- MgRh2Al (space group Fm-3m): r²SCAN mass per unit volume 7.71 g/cm³, signed distance to the hull of all other phases (positive above) -12 meV/atom, density of states at the Fermi level 0.27 per eV per atom